Calculated properties

We ran rev-vdW-DF2 on an ordered monolayer of the thiol C18H38S (R-SH → RS* + H*, R = octadecyl, H* on a surface anion) on bare α-Al2O3(1-102) (2.74 molecules per nm², 2 per cell) (remark: not checked against measurements) and found that its ΔE_rxn per molecule (vs uncoated surface + gas, negative if favourable) is -2.78 eV and its energy change per unit area on reaction of the gas with the uncoated surface (negative if energy is released) is -7.6 eV/nm².